Computed values

Task: estimate the DFT (PBEsol) result for VCu3SSe3 in R3m, rhombohedral.
Answer: energy of formation -0.5 eV/atom

Task: estimate the ωB97X result for ordered Al0.25Ga0.75P0.5As0.5 in R3m, rhombohedral.
Answer: calculated band gap 6.7 eV

Task: estimate the r2SCAN+rVV10 result for Pb3CdSe4 in Amm2.
Answer: lattice constant a 8.687 Å, lattice constant b 4.160 Å, lattice constant c 12.17 Å, density 7.930 g/cm³, mean distance to the nearest neighbour 2.807 Å and shortest distance from Se to its first shell of neighbours 2.674 Å

Task: estimate the PET-OMAD-S (machine-learned potential) result for SnPb3SeTe2S in Pmm2, orthorhombic (-0.8% biaxial strain in the (001) plane).
Answer: energy relative to the unstrained cell 1.031 meV/atom and mean in-plane stress, positive in tension -0.693 GPa